Simulation summary

Calculations on CuAuK2Te2 (space group C2/m, #12) with GGA-PBEsol yield a low-frequency dielectric constant of 10.0.

Calculations on Zn3Mg2Te5 (space group I-4m2, #119) with r²SCAN yield a low-frequency dielectric constant of 9.2.

Calculations on GaAcSrO4 (space group I4mm, #107) with r²SCAN yield a low-frequency dielectric constant of 22.1.

Calculations on Na2RbKS2 (space group P4mm, #99) with GGA-PBEsol yield a low-frequency dielectric constant of 9.1.